First-principles data

1. Ge2SnSiO8 in P1, 1 + 1 superlattice: MACE-MPA-0+D3(BJ) (machine-learned potential) Hill-averaged shear modulus G_H 21.12 GPa, VRH Young's modulus 44.88 GPa, Γ-point frequency of the computational cell's topmost phonon branch 987.0 cm⁻¹, Poisson's ratio ν_H in the Hill approximation 0.062, polycrystalline longitudinal sound velocity 3.478 km/s, polycrystalline transverse sound velocity 2.376 km/s
2. thorium nitride bromide in P4/nmm: r²SCAN Hill-averaged shear modulus G_H 28.42 GPa, VRH Young's modulus 67.50 GPa, elastic stiffness constant C11 163.7 GPa, elastic stiffness constant C12 48.47 GPa, elastic stiffness constant C13 24.83 GPa, elastic stiffness constant C33 13.99 GPa